Simulation summary

r²SCAN+rVV10 run on one Ni adatom at the triangular-microfaceted B step of the Ir(111) surface (remark: this method missed its lab check on metal adatoms; the program warned about an electronic state) finished: energy change on adsorbing a free atom at the step's foot (negative if bound) = -4.814 eV
r²SCAN+rVV10 run on a single Mn adatom at a B step (with a triangular microfacet) of Re(0001) (remark: this method missed its lab check on metal adatoms) finished: energy change on adsorbing a free atom at the step's foot (negative if bound) = -3.783 eV